Crystal  System  Theory  Remark  log10 of the net rate per site in s⁻¹ at 150 °C, ignoring competing reactions  log10 of the net rate per site in s⁻¹ at 250 °C, ignoring competing reactions  log10 of the net rate per site in s⁻¹ at 350 °C, ignoring competing reactions
a-SiO2 (4.1 OH/nm²)  reaction O-H* + Ru(cymene)(chd) → O-Ru(chd)(cymene·H)* (Ru(cymene)(chd) = (1,3-cyclohexadiene)(p-cymene)ruthenium) at a full inhibitor layer of (dimethylamino)trimethylsilane (bound by SiMe3(NMe2) + H* → SiC3H9* + C2H7N; 2.8 per nm²), lateral cell area 1.45 nm², under 10 Pa of gas  transition-state theory on ωB97M-V//r2SCAN+rVV10  not checked against measurements; from a constrained structure, not a true saddle; includes a rearrangement of the surface; one patch of a glass that a learned potential made; the final products' energy is unknown; the slab has a lower form; with estimated vibrations  -51.2  -41.9  -35.6
amorphous Si3N4 with 4.3 NH2 and 4.3 NH per nm²  reaction Mo(cht)(CO)3 → Mo(cht)(CO)2* + CO (Mo(cht)(CO)3 = tricarbonyl(cycloheptatriene)molybdenum) at a full inhibitor layer of acetylacetone (enol) (bound by Hacac + NH2* → C5H7O2* + NH3; 3.4 per nm²), less one molecule per cell,, 1.16 nm² cell, gas at 10 Pa  transition-state theory on ωB97M-V//r2SCAN+rVV10  not checked against measurements; from a constrained structure, not a true saddle; its edge-sharing tetrahedra may be unusually reactive; one patch of a glass that a learned potential made; the separated products may be too high; the slab has a lower form; with estimated vibrations  -25.8  -21.2  -18.1